Computed values

According to HSE, interstitial H in a stack of amorphous HfO2 between TiN(001) electrodes with 5.2 more O per nm² (6.1 Å from the electrode's outer plane at interface 1, in the amorphous HfO2, 8.6×10¹³ per cm²) (remark: one site in one model) has a defect-to-electrode electron transfer (Bader charge analysis) of 0.46, a H–O bond length, the shortest bond of the H atom of 0.980 Å and an atoms-in-molecules (AIM) net charge on the hydrogen atom of 0.64 e.